| compound | symmetry | case | method | remark | result |
|---|---|---|---|---|---|
| transfer of the cyclo-CCHCHCHCHCH ligand from the Mo adatom of Mo(cyclo-CCHCHCHCHCH)* to the Mo(110) surface | - | - | harmonic transition-state theory on RPBE//rev-vdW-DF2 | an adsorbate's ring lies on the surface, and has nearly left its metal | log10 of the forward rate constant in s⁻¹ (200 °C) 7.4; log10 of the forward rate constant in s⁻¹ (300 °C) 8.4; log10 of the forward rate constant in s⁻¹ (400 °C) 9.1 |
| monoclinic HfO$_{2}$ | P2$_{1}$/c, monoclinic | defect pair of an indium-on-hafnium substitution and the oxygen vacancy, in its lowest form at each charge | DFT-HSE06 | the supercell may bias an open shell's anisotropy; not checked against measurements | change in formation energy at a hydrostatic volume change of -1.5% (charge +2, Fermi level at the valence band top) 43 meV; change in formation energy at a hydrostatic volume change of +1.5% (charge +2, Fermi level at the valence band top) -66 meV; change in formation energy at -2% biaxial strain in the (001) plane (charge +2, Fermi level at the valence band top) -73 meV; change in formation energy at +2% biaxial strain in the (001) plane (charge +2, Fermi level at the valence band top) -122 meV; change in formation energy at -1% strain under uniaxial stress along [100] (charge +2, Fermi level at the valence band top) -5 meV; change in formation energy at +1% strain under uniaxial stress along [100] (charge +2, Fermi level at the valence band top) -4 meV |
| TiO$_{2}$(001) (anatase, initially bare) after HF adsorption to a surface coverage of 0.8 per square nanometer | - | 1.28 nm² cell | r2SCAN+rVV10 | a rebuilt layer, which a real surface needn't reach; the starting surface has a lower form | number of broken back bonds in the cell 4 |
| monoclinic Ga$_{2}$O$_{3}$ | - | defect pair of a calcium-on-gallium substitution and a fluorine-on-oxygen substitution, charge +1, spin 1/2, on the O site with 3 Ga at a mean 1.91 Å and the Ga site with 6 O at a mean 2.00 Å, about C1 symmetry, nucleus: Ca with 5 O at 2.13 to 2.31 Å and 1 F at 2.24 Å, part of the defect, 2.31 Å from the atom with the most spin | PBEsol on HSE06 geometries | - | quadrupole coupling eQVzz/h of ⁴³Ca 3.88 MHz; net spin on the atom (in its Voronoi cell) -0.003 electrons |
| Ge | - | sulfur on a lattice site, charge +2, no free-carrier scattering, 1e20 defects/cm³ | r2SCAN + T-matrix and Boltzmann transport | this method missed its lab check on dopants that give free carriers | reduction of the lattice thermal conductivity at 300 K 24 %; added thermal resistivity at 300 K 5.3 m K/kW |
| surface reaction ZrCl$_{4}$* → ZrCl$_{3}$* + Cl* on aluminum-terminated D023-ZrAl$_{3}$(110) | - | - | rev-vdW-DF2 | - | Zr-Cl distance in the transition state (breaking bond) 5.70 Å; magnitude of the transition state's imaginary frequency (rigid slab) 42 cm-1; net Bader charge on the adsorbate in the transition state -1.68 e; zero-point correction to the forward barrier -0.02 eV |
| Mn adatom on a free-standing 1T-SnS$_{2}$ monolayer containing a single top-layer S vacancy | - | at the transition state for passing through | r2SCAN+rVV10 | - | deformation energy of the sheet 4.22 eV |
| TaN(100) (cubic, clean, distorted) | - | surface Ta atom (bonded to 5 N and H, and to C of the adsorbate; 0.7 Å below the adsorbate-free surface's top heavy atom; one of 2 alike) beside intact adsorbed InMe3, coverage 0.65 per nm² | r2SCAN ΔSCF on r2SCAN+rVV10 geometries | its lab check passed, but had no case like this; the thin slab distorts; the surface is metastable, as it has a lower form; the slab is probably too thin, so it may be 0.4 eV off; at best metastable, as a reacted form is lower | core-level Ta 4f7/2 binding-energy shift (relative to the substrate's own line) -0.05 eV; initial-state part of the Ta 4f7/2 shift (relative to the substrate's own line) -0.12 eV; final-state (screening) part of the Ta 4f7/2 shift (relative to the substrate's own line) 0.07 eV |
| amorphous Al$_{2}$O$_{3}$/amorphous InGaZn$_{4}$O$_{7}$ heterostructure | - | Zn atom (bonded to 2 O at 2.00 to 2.15 Å and 1 Al at 2.77 Å; 1.2 Å from the defect's centre; 0.6 Å into the amorphous InGaZn4O7 from the interface) at an O vacancy (charge 0; 0.1 Å into the amorphous Al2O3 from the interface) in a stack | r2SCAN ΔSCF on HSE06 geometries | atoms' shifts narrowly missed their lab check; one small model of the interface; includes a wider rearrangement of the stack | core-level Zn 2p binding-energy shift (relative to the mean line inside the amorphous InGaZn4O7 without the defect) 0.11 eV |
| Ga vacancy point defect near the junction of GaN(0001) and Al$_{0.5}$Ga$_{0.5}$N lattice-coherent with it in the plane | - | 1.6 Å into the Al0.5Ga0.5N from interface 1, the Ga face, (0001), of GaN against Al0.5Ga0.5N, at a site bonded to 4 N | HISS | one site in one model; the same calculation in HSE06 missed its lab check | effective correlation energy U (charge -1) 0.50 eV; effective correlation energy U (charge -2) 0.48 eV |
| gallium nitride (GaN) | - | defect pair of a boron-on-gallium substitution and a manganese-on-gallium substitution, charge -1, C1 symmetry, local vibrational mode: the 3rd highest of 7, mostly of atoms other than the defect's B, in a phonon gap | DFT-r2SCAN | its lab check passed, but had no case like this | harmonic wavenumber 513 cm-1 |
| the gas-phase dissociative ionization e⁻ + GeH2(NMe2) → GeH2 + NMe2⁺ (rearranged) + 2 e⁻ | - | - | CCSD(T)//ωB97X-D3(BJ) | not checked against measurements | thermochemical threshold energy at 0 K 7.86 eV |
| the reaction SiHCl3* → SiHCl2* + Cl* on Si-terminated tetragonal MoSi2(112) precovered with 1.8 C6H6 per nm² | - | 1.65 nm² cell | harmonic transition-state theory on rev-vdW-DF2 | this method missed its lab check on clean surfaces' barriers; a lower path may have been missed; the saddle is mainly another motion than the bond's breaking | log10 of the forward rate constant in s⁻¹ (200 °C) 7.6; log10 of the forward rate constant in s⁻¹ (300 °C) 8.4; log10 of the forward rate constant in s⁻¹ (400 °C) 8.9; log10 of the reaction probability per collision from the gas (300 °C, if the layer doesn't block it) -2.5 |
| GaF$_{3}$(01-12) (5-fold-coordinated site) | - | ligand transfer F* + In(CH3)3 → CH3* + InF(CH3)2, which hands CH3 to a top Ga atom (originally bonded to 5 F), 2.01 nm² cell | r2SCAN+rVV10 | other bonds change too | C-Ga distance at the transition state (a bond that the reaction forms) 2.16 Å; In-F distance at the transition state (a bond that the reaction forms) 2.18 Å; In-C distance at the transition state (a bond that the reaction breaks) 2.36 Å; lower bound on the transition state's imaginary frequency 219 cm-1 |
| V_Si decorated with H near the a-SiO$_{2}$/a-InGaZnO$_{4}$ interface | - | 1.8 Å into the amorphous SiO2 from interface 1 | DFT-r2SCAN | one site in one model; the defect moves or rebonds away from this site; includes a wider rearrangement of the stack; an unsure charge correction; the passivant doesn't stay bonded at the defect; not checked against measurements | binding energy (positive if bound) relative to a free H atom (charge -3 before and after) 5.89 eV |
| clean In$_{0.5}$Ga$_{0.5}$As(110) surface after uptake of 11.0 Cl atoms/nm² | - | 1.46 nm² cell | HSE06//r2SCAN+rVV10 | a rebuilt layer, which a real surface needn't reach; r2SCAN+rVV10 missed its lab check on level shifts; the alloy is an ordered stand-in | shift of the vacuum level from the unmodified surface (against the potential deep in the slab) 1.93 eV |
| single layer of WS$_{2}$ | - | one impact of a neutral 15 eV Ar atom, incident along the normal, aimed at a point 0.1 Å from the middle of the widest gap between the top atoms, on a line that passes 1.73 Å from S at the top and 1.87 Å from S at the top, slab at 0 K | r2SCAN molecular dynamics | not checked against measurements; one trajectory, not a mean | kinetic energy of the reflected Ar 8.21 eV; share of its energy that the reflected Ar keeps 54.7 %; exit angle of the reflected Ar (from the normal) 1 degrees; scattering angle of the reflected Ar (from its incident direction) 179 degrees |
| monolayer NbOF$_{2}$ in the NbOI$_{2}$ structure | - | relaxed from a polar start | DFT-PBEsol | not checked against measurements; another form is lower than the polar one | lattice constant along the metal-oxygen chain axis 3.845 Å; lattice constant along the halogen-bridged axis 5.911 Å; thickness between its outer atomic planes 3.14 Å; metal dimerization (long minus short metal-metal distance across the halogen bridges) 0.530 Å; in-plane 2D polarization 123 pC/m; effective charge of a metal atom over its polar displacement 10.3 e |
| step with initial state cyclo[C(C(CH)(CH$_{3}$))CHCHC(CH$_{3}$)(O)CHCH]* and final state cyclo[C(C(CH)(CH$_{3}$))CCHC(CH$_{3}$)(O)CHCH]* + H* on Ru (10-11) | - | - | r2SCAN+rVV10//rev-vdW-DF2 | the same calculation in rev-vdW-DF2 missed its lab check | activation barrier from the adsorbed reactant 0.39 eV |
| monoclinic ZrO$_{2}$ | - | defect pair of a chlorine-on-oxygen substitution and a silicon-on-zirconium substitution, charge +1, at a 3-fold site of O, C1 symmetry | RPBE at r2SCAN's lattice | - | mean distance from Si to 2 O neighbours (for the defect's Si) 1.744 Å |
| amorphous Al$_{2}$O$_{3}$/amorphous SiO$_{2}$ heterostructure | - | O atom (bonded to 3 Al at 1.77 to 1.82 Å; 2.2 Å from the defect's centre; 2.8 Å into the amorphous Al2O3 from the interface) at an O vacancy (charge 0; 2.6 Å into the amorphous Al2O3 from the interface) in a stack | PBEsol ΔSCF on HSE06 geometries | atoms' shifts narrowly missed their lab check; one small model of the interface | core-level O 1s binding-energy shift (relative to the same atom without the defect) 0.02 eV; initial-state part of the O 1s shift (relative to the same atom without the defect) 0.24 eV; final-state (screening) part of the O 1s shift (relative to the same atom without the defect) -0.22 eV |
| adsorbed TaCl$_{5}$ on Si-terminated TaSi$_{2}$(10-12) carrying 13.8 pre-adsorbed H per nm² | - | 1.53 nm² cell | r2SCAN+rVV10//rev-vdW-DF2 | the same calculation in rev-vdW-DF2 missed its lab check on clean surfaces; the clean surface was searched harder than the layer; it binds differently on the clean surface | change in adsorption energy from the clean surface (positive if weaker) 0.85 eV |
| S-for-anion substituted P42/nmc Hf$_{0.5}$Zr$_{0.5}$O$_{2}$, 1.56% of the anion sites | - | stress-free, one quasi-random Hf16Zr16O63S cell | HSE06 on r2SCAN+rVV10 geometries | the same calculation in r2SCAN+rVV10 missed its lab check | energy relative to the polar Pca21 phase 52.5 meV per formula unit |
| bare hexagonal La2O3(0001) | - | ordered monolayer of the phosphonic acid C18H39O3P (R-PO(OH)2 → RPO3H* + H*, R = octadecyl, H* on a surface anion) | rev-vdW-DF2 | not checked against measurements; a small difference, which magnifies errors; at one density or more, protons moved, so the layer isn't quite the equation's product; at one density or more, includes a rearrangement of the surface | reaction energy per added molecule (on going from 2.99 to 3.74 per nm², negative if favourable) -4.5 eV; reaction energy per added molecule (on going from 3.74 to 4.99 per nm², negative if favourable) 0.3 eV |